InTi<sub>2</sub>Ba<sub>3</sub>O<sub>9</sub> (P-3m1), neutral Ti self-interstitial (Ti<sub>i</sub>), 30-atom cell, μ<sub>i</sub> = μ<sub>i</sub>(pure element)
functional: SevenNet-l3i5 (machine-learned potential)
defect formation enthalpy ΔH<sub>f</sub>: -2.6 eV

HfSSe, neutral Se on the Hf site (Se<sub>Hf</sub>) (next to 2 S and 4 Se) in a sheet, 36-atom simulation cell
functional: EV93
EA: 4.4 eV

ordered InAs<sub>0.5</sub>Sb<sub>0.5</sub> (Pmc2<sub>1</sub>), neutral O interstitial (O<sub>i</sub>), 32-atom cell, μ<sub>i</sub> = μ<sub>i</sub>(pure element)
functional: PBEsol
defect formation enthalpy ΔH<sub>f</sub>: -1.1 eV

Ni<sub>4</sub>Ti<sub>3</sub>As<sub>4</sub> (I-42m), neutral He interstitial (He<sub>i</sub>), 33-atom simulation cell
functional: HISS
theoretical max. energy gap near E<sub>F</sub>: 1.132 eV
theoretical E<sub>gap</sub> (HOMO-LUMO): 1.132 eV

Hf3MoRu2 (P4/mmm), (110) surface, 6.8 Å film
functional: optB88-vdW
theoretical band gap: 0.0 eV

Sn<sub>3</sub>Te<sub>2</sub>S<sub>2</sub> (C2/m)
functional: LDA
density of states N(E) averaged over approximately E<sub>F</sub> ± 0.2 eV: 0.400 states/eV per atom

Al<sub>4</sub>CuIr<sub>2</sub> (R-3m), neutral missing Al atom (v<sub>Al</sub>) (10-fold site), 49-atom cell, μ<sub>i</sub> = μ<sub>i</sub>(pure element)
functional: PBEsol
defect formation enthalpy ΔH<sub>f</sub>: 2.1 eV

NiPtCo<sub>4</sub> (P6/mmm)
functional: PBEsol+DMFT
largest long-lived d-shell local moment in the paramagnetic state: 1.158 μB
largest instantaneous d-shell moment m<sub>inst</sub>: 1.739 μB
quasi-particle mass in units of the bare band mass: 2.866

ZnZr<sub>3</sub>P (Cmcm)
functional: PET-OMAD-S (machine-learned potential)
enthalpy of formation: -0.7 eV atom⁻¹

Y<sub>3</sub>PSb<sub>2</sub> (I4/mmm)
functional: PBEsol
enthalpy of formation: -1.3 eV atom⁻¹

Ir2CoPt (P4mm)
functional: vdW-DF2
density of states N(E) averaged over approximately E<sub>F</sub> ± 0.2 eV: 1.131 states/eV per atom
average Fermi velocity: 3.907 10⁵ m/s
spin polarization P close to the Fermi level: -14.97 %
largest local spin magnetic moment μ<sub>spin</sub>: 1.202 μB

(100)-oriented SrSiAs<sub>2</sub>O<sub>8</sub> surface (C2/m), film thickness 7.9 Å
functional: r2SCAN+D4
specific surface energy: 2.2 J/m²

(100)-oriented CoZrSi surface (P4/nmm), film thickness 13.0 Å
functional: r²SCAN
density of states N(E) averaged over approximately E<sub>F</sub> ± 0.2 eV: 0.650 states/eV per atom

Rh<sub>4</sub>IrSr<sub>2</sub>Sb<sub>3</sub> (P-4m2), neutral Ir on the Sb site (Ir<sub>Sb</sub>) (4-fold site), 30-atom cell, μ<sub>i</sub> = μ<sub>i</sub>(pure element)
functional: r²SCAN
defect formation enthalpy ΔH<sub>f</sub>: 2.3 eV

AlInScN<sub>3</sub> (P3m1), Zn-for-In substitution (Zn<sub>In</sub>) (site 1 of 2), 1 of 6 replaced
functional: r²SCAN
unit cell dimension a: 3.364 Å
c-axis length: 16.23 Å
mean dopant–neighbour distance over the 4 closest atoms: 2.008 Å
volume change per atom: -1.602 %

AlZnAgSc (F-43m), Sn-for-Al substitution (Sn<sub>Al</sub>), 1 of 8 replaced
functional: HSE06
density of states N(E) averaged over approximately E<sub>F</sub> ± 0.4 eV: 0.290 states/eV per atom

FrICl2 (R-3m), point defect Se_I, sublattice concentration 1/8
functional: r²SCAN
unit cell dimension a: 6.441 Å
c-axis length: 12.43 Å
mean dopant–neighbour distance over the 2 closest atoms: 2.416 Å
volume change per atom: -0.976 %

SrScP, (100) film, about 10 Å thick (on the ordered crystal's own axes), with Zr for the outermost Sc
functional: r²SCAN
theoretical band gap: 0.0 eV

MgAgSn (I4/mmm)
functional: LDA
density of states N(E) averaged over approximately E<sub>F</sub> ± 0.4 eV: 0.362 states/eV per atom

CoPtO<sub>2</sub> delafossite, Ag-for-Pt substitution (Ag<sub>Pt</sub>), 1 of 7 replaced
functional: HSE03
remark: doubtful: the average over energy may be far from the value at the Fermi level itself, and can even change the other way
density of states N(E) averaged over approximately E<sub>F</sub> ± 0.4 eV: 0.066 states/eV per atom

Al<sub>5</sub>Sb<sub>3</sub>Se<sub>3</sub> (Pmm2)
functional: PBEsol
bulk modulus K: 35 GPa

(110)-oriented MnCrNb<sub>2</sub> surface (Fm-3m), film thickness 10.8 Å
functional: PBEsol
density of states N(E) averaged over approximately E<sub>F</sub> ± 0.2 eV: 0.927 states/eV per atom
spin polarization P close to the Fermi level: -2.89 %
largest local spin magnetic moment μ<sub>spin</sub>: 1.596 μB

FePd2Ni5 (I4/mmm), (100) surface, 9.1 Å film
functional: HSE06
remark: doubtful
work function: 4.5 eV

Co4V2Si3Ge (Amm2)
functional: HSE06
theoretical band gap: 0.0 eV

carlfriesite (CaTe<sub>3</sub>O<sub>8</sub>), Se-for-O substitution (Se<sub>O</sub>) (site 2 of 4), 1 of 16 replaced
functional: sX-LDA
theoretical max. energy gap near E<sub>F</sub>: 2.344 eV
theoretical E<sub>gap</sub> (HOMO-LUMO): 2.344 eV

LiNbO3-type TiZnO<sub>3</sub>
functional: PBEsol
G<sub>H</sub>: 75.49 GPa
E<sub>Hill</sub>: 200.6 GPa
elastic modulus C<sub>11</sub>: 331.9 GPa
elastic modulus C<sub>12</sub>: 171.2 GPa
elastic modulus C<sub>13</sub>: 127.5 GPa
elastic modulus C<sub>33</sub>: 262.6 GPa

GeBi<sub>2</sub>S<sub>4</sub> (R-3m), 2D slab, thickness 1 layer
functional: rVV10
ionisation energy: 6.3 eV

(100)-oriented Zn<sub>5</sub>Ir<sub>2</sub>La<sub>5</sub> surface (C2/m), film thickness 17.2 Å
functional: PBEsol
density of states N(E) averaged over approximately E<sub>F</sub> ± 0.2 eV: 0.873 states/eV per atom

ordered In<sub>0.5</sub>Al<sub>0.5</sub>As<sub>0.375</sub>Sb<sub>0.625</sub> (Cm)
functional: HSE06
theoretical max. energy gap near E<sub>F</sub>: 0.890 eV
theoretical E<sub>gap</sub> (HOMO-LUMO): 0.890 eV

(001)-oriented Cu<sub>2</sub>Ba<sub>3</sub>Si<sub>4</sub> surface (C2/m), film thickness 8.7 Å
functional: HSE06
work function: 3.0 eV

ordered Sc<sub>4</sub>Pt<sub>3</sub>Sn<sub>0.5</sub>Ge<sub>0.5</sub> (Fmm2)
functional: r²SCAN
atomic volume: 19 Å3/atom

In<sub>2</sub>GeSTe<sub>2</sub> (I4mm), Br-for-S substitution (Br<sub>S</sub>), 1 of 5 replaced
functional: rMS-RPBEl
remark: doubtful: it includes the strain energy of another functional's geometry
energy of substitution: -0.2 eV